DFT results

At the r2SCAN meta-GGA level, tetragonal Ti2IrPt (space group P4/mmm) shows a field gradient Vzz (Ti) of 0.18 ×10²¹ V/m², a field gradient's asymmetry (Ti) of 0.00, a quadrupole coupling size (Ti) of 1.06 MHz and a highest NQR line (Ti) of 0.227 MHz. At the r2SCAN+rVV10 level, triclinic Ba2Sn3Bi4 (space group P-1) shows a field gradient Vzz (Ba) of -2.11 ×10²¹ V/m², a field gradient's asymmetry (Ba) of 0.17, a quadrupole coupling size (Ba) of 12.1 MHz and a highest NQR line (Ba) of 6.06 MHz.